Simulation summary

Calculations on α-Li2O (+1.2% biaxial strain in the (111) plane) with HSE06@PBE yield a theoretical minimum vertical band gap of 6.930 eV.